PBEsol run on ordered Hf0.5Zr0.5S2 (No. 166) finished: volume = 18.3 Å³ per atom
rev-vdW-DF2 run on Au2SbBi (No. 123) finished: volume = 24.6 Å³ per atom
HSE06@PBE run on Ga3LuO6 (Cm) finished: computed band gap = 4.39 eV
EAM (force field) run on hcp rhenium (No. 194), -0.8% uniaxial strain along [1-100] (remark: without LO-TO splitting) finished: highest zone-center phonon frequency = 249 cm⁻¹
PBEsol run on ordered Mg0.5Zn0.5SnO2 (No. 156) finished: formation energy = -1.47 eV per atom
PBEsol run on GdCoNi4 (No. 65), +0.5% uniaxial strain along [100] finished: computed band gap = 0.00 eV
PBE+U run on LiMnNbO4 (P4322) finished: formation energy = -2.67 eV per atom
PW91 run on CuAu-ordered Ga2SbAs (P-4m2), +1.5% biaxial strain in the (100) plane finished: computed band gap = 0.00 eV [observed: unstrained GaAs0.5Sb0.5 (alloy, F-43m): band gap 0.81 eV]